DFT results

CuCdAsBr, freestanding sheet; r2SCAN (remark: doubtful); work function 5.3 eV
CeAl3 (cerium trialuminide) [Pm-3m], (111)-oriented surface, 14.9 Å slab; PBEsol; work function 3.5 eV
strontium aluminum germanide SrAlGe, (11-20)-oriented slab, ~11 Å thick, indexed on the ordered crystal's axes, outermost Al replaced by Ga; PBEsol; work function 3.8 eV
AgCu intermetallic [R-3m], (11-20)-oriented surface, 9.6 Å slab; WC; work function 4.1 eV